crystal; space group; system; functional; result
orthorhombic Hg₄Se₃S; Amm2; -; r2SCAN meta-GGA; d_max from S to its first coordination shell 2.647 Å
monoclinic Ga₂Se₂S; Cm; -3% biaxial strain in the (100) plane; r2SCAN+D3(BJ); "d_max from S to its first coordination shell 2.537 Å; strain component in the direction normal to (100) 2.151 %"